- ThAgPO [R-3m, #166]: DFT (r2SCAN) magnetization M 0.00 Bohr magnetons per atom
- Y3Ru2In [Cmcm, #63]: rev-vdW-DF2 magnetization M 0.00 Bohr magnetons per atom
- Sr3LaTa3O11(O2) [P1, #1]: DFT (r2SCAN) heat of formation -3.14 eV atom⁻¹
- NaCu5Cd2Ga4 [P4/mbm, #127]: DFT (r2SCAN) heat of formation -0.04 eV atom⁻¹